DFT results

DFT-PBEsol gives a single Ru atom adsorbed on Ti(0001) at a biaxial strain of −1.5% (remark: not checked against measurements; the program warned about an electronic state) an E_d (hopping, easiest direction) of 0.335 eV.
rev-vdW-DF2 predicts that N2H4 on clean RuAl(110) (1.00 intact molecules per nm²) has a shortest N-Ru bond length between adsorbate and surface of 2.21 Å.